Simulation summary

VASP (PBE) run on TiN on a 2.3 nm/0.5 nm HfO2/SiO2 gate dielectric (3 C in the O plane) finished: threshold voltage = 0.277 V, channel charge = 7.00 10¹²/cm², effective work function = 4.48 eV
VASP (PBE) run on MoC on 1.8 nm HfO2 and 0.4 nm SiO2, oxygen plane with 3 N finished: threshold voltage = 0.221 V, log10 of the gate leakage = -1.74 A/cm², effective work function = 4.41 eV